Calculated properties

We ran r²SCAN+U on Be2CsF8Pu (C2) and found that its nearest-neighbour Be–F distance is 1.48 angstrom, its nearest-neighbour Pu–F distance is 2.31 angstrom and its nearest-neighbour Cs–F distance is 3.06 angstrom.
When AlF5Mn (Immm) is calculated with r²SCAN+U, the nearest-neighbour Al–F distance is 1.78 angstrom and the nearest-neighbour Mn–F distance is 2.02 angstrom.
We ran r²SCAN+U on Cl8CsInPu2 (P2/m) and found that its nearest-neighbour Pu–Cl distance is 2.67 angstrom, its nearest-neighbour In–Cl distance is 3.15 angstrom and its nearest-neighbour Cs–Cl distance is 3.36 angstrom.
We ran DFT-r2SCAN on La2AuGe (Fm-3m) and found that its nearest-neighbour La–Au distance is 3.27 angstrom and its nearest-neighbour La–Ge distance is 3.27 angstrom.
We ran DFT-r2SCAN on Au9Sc3Zn2 (Immm) and found that its nearest-neighbour Au–Zn distance is 2.67 angstrom and its nearest-neighbour Sc–Au distance is 2.77 angstrom.
We ran DFT-r2SCAN on Al3Ni6Zn (P2_1/m) and found that its nearest-neighbour Ni–Al distance is 2.40 angstrom, its nearest-neighbour Ni–Zn distance is 2.40 angstrom and its distance between nearest nickel atoms is 2.46 angstrom.
When Li3Pt2Si (I4_1/amd) is calculated with DFT-r2SCAN, the nearest-neighbour Li–Pt distance is 2.47 angstrom, the nearest-neighbour Pt–Si distance is 2.47 angstrom and the distance between nearest lithium atoms is 2.57 angstrom.
We ran DFT-r2SCAN on HoCu4In (F-43m) and found that its distance between nearest copper atoms is 2.52 angstrom, its nearest-neighbour Cu–In distance is 2.96 angstrom and its nearest-neighbour Ho–Cu distance is 2.96 angstrom.
We ran r²SCAN+rVV10 on InSe3Y (R3m) and found that its nearest-neighbour In–Se distance is 2.54 angstrom and its nearest-neighbour Y–Se distance is 2.78 angstrom.
We ran DFT-r2SCAN on Sr8AuZn2 (P-1) and found that its nearest-neighbour Sr–Au distance is 3.06 angstrom and its nearest-neighbour Sr–Zn distance is 3.23 angstrom.
When Ca8LaPt6 (R-3) is calculated with DFT-r2SCAN, the nearest-neighbour La–Pt distance is 2.95 angstrom and the nearest-neighbour Ca–Pt distance is 2.96 angstrom.
We ran r²SCAN+rVV10 on C13H11N3O3S (C2) and found that its nearest-neighbour C–H distance is 1.08 angstrom, its nearest-neighbour C–O distance is 1.21 angstrom, its nearest-neighbour C–N distance is 1.31 angstrom, its distance between nearest carbon atoms is 1.35 angstrom and its nearest-neighbour C–S distance is 1.72 angstrom.
We ran DFT-r2SCAN on AgMg2Pd (P4/mmm) and found that its nearest-neighbour Mg–Ag distance is 2.80 angstrom and its nearest-neighbour Mg–Pd distance is 2.80 angstrom.
We ran r²SCAN+rVV10 on CaNTe (P21/c) and found that its distance between nearest nitrogen atoms is 1.10 angstrom, its nearest-neighbour Ca–N distance is 2.72 angstrom and its nearest-neighbour Ca–Te distance is 3.13 angstrom.
We ran DFT-r2SCAN on MgSrZn (P4/nmm) and found that its nearest-neighbour Mg–Zn distance is 2.88 angstrom and its nearest-neighbour Sr–Zn distance is 3.38 angstrom.
We ran DFT-r2SCAN on Ti6Ga2O (Fm-3m) and found that its nearest-neighbour Ti–O distance is 2.10 angstrom and its nearest-neighbour Ti–Ga distance is 2.86 angstrom.
When La3Sb4Sc (P2/c) is calculated with r²SCAN+rVV10, the nearest-neighbour Sc–Sb distance is 3.05 angstrom and the nearest-neighbour La–Sb distance is 3.18 angstrom.
We ran DFT-r2SCAN on MgIr3B2 (P6/mmm) and found that its nearest-neighbour Ir–B distance is 2.16 angstrom and its distance between nearest magnesium atoms is 2.89 angstrom.
We ran r²SCAN+rVV10 on Dy2K2NpSe6 (C2/m) and found that its nearest-neighbour Np–Se distance is 2.83 angstrom, its nearest-neighbour Dy–Se distance is 2.86 angstrom and its nearest-neighbour K–Se distance is 3.29 angstrom.
When Pd5Zn2 (C2/c) is calculated with DFT-r2SCAN, the nearest-neighbour Pd–Zn distance is 2.59 angstrom.
We ran DFT-r2SCAN on LiCu2Sn (P63/mmc) and found that its distance between nearest copper atoms is 2.43 angstrom, its nearest-neighbour Li–Cu distance is 2.56 angstrom and its nearest-neighbour Cu–Sn distance is 2.57 angstrom.
We ran DFT-r2SCAN on CaMg2Ni (Cmcm) and found that its nearest-neighbour Mg–Ni distance is 2.69 angstrom and its nearest-neighbour Ca–Ni distance is 3.03 angstrom.
We ran r²SCAN+rVV10 on C8H8ClCuN2 (P-1) and found that its nearest-neighbour N–H distance is 1.02 angstrom, its nearest-neighbour H–C distance is 1.08 angstrom, its nearest-neighbour N–C distance is 1.33 angstrom, its nearest-neighbour N–Cu distance is 1.85 angstrom and its nearest-neighbour Cu–Cl distance is 2.09 angstrom.
When CuNaNpTe3 (Cmcm) is calculated with r²SCAN+rVV10, the nearest-neighbour Cu–Te distance is 2.60 angstrom, the nearest-neighbour Np–Te distance is 3.04 angstrom and the nearest-neighbour Na–Te distance is 3.28 angstrom.
We ran DFT-r2SCAN on Bi3CaPd12 (P4/mmm) and found that its nearest-neighbour Pd–Bi distance is 2.81 angstrom, its distance between nearest palladium atoms is 2.84 angstrom and its nearest-neighbour Ca–Pd distance is 2.90 angstrom.
When CsInNpBr6 (P312) is calculated with r²SCAN+U, the nearest-neighbour Np–Br distance is 2.78 angstrom, the nearest-neighbour In–Br distance is 3.25 angstrom and the nearest-neighbour Cs–Br distance is 3.65 angstrom.
We ran DFT-r2SCAN on Mg2PdPt5 (Pbam) and found that its nearest-neighbour Mg–Pd distance is 2.76 angstrom and its distance between nearest platinum atoms is 2.77 angstrom.
We ran r²SCAN+rVV10 on C12H14Cl4N2O2U (P-1) and found that its nearest-neighbour N–H distance is 1.02 angstrom, its nearest-neighbour H–C distance is 1.08 angstrom, its distance between nearest carbon atoms is 1.37 angstrom, its nearest-neighbour U–O distance is 1.78 angstrom, its nearest-neighbour H–Cl distance is 2.32 angstrom and its nearest-neighbour U–Cl distance is 2.65 angstrom.
We ran DFT-r2SCAN on CuPaS3 (Cmcm) and found that its nearest-neighbour Cu–S distance is 2.28 angstrom and its nearest-neighbour Pa–S distance is 2.70 angstrom.
We ran DFT-r2SCAN on Co2Ge7Sc3 (Cmmm) and found that its nearest-neighbour Co–Ge distance is 2.23 angstrom and its nearest-neighbour Sc–Ge distance is 2.87 angstrom.
We ran DFT-r2SCAN on La3Rh7Sn2 (R-3m) and found that its distance between nearest rhodium atoms is 2.65 angstrom, its nearest-neighbour Rh–Sn distance is 2.65 angstrom, its nearest-neighbour La–Rh distance is 3.17 angstrom and its nearest-neighbour La–Sn distance is 3.27 angstrom.
We ran DFT-r2SCAN on Au3Ca2Ge4Mg (P-4m2) and found that its nearest-neighbour Au–Ge distance is 2.49 angstrom, its nearest-neighbour Mg–Ge distance is 2.68 angstrom and its nearest-neighbour Ca–Ge distance is 3.23 angstrom.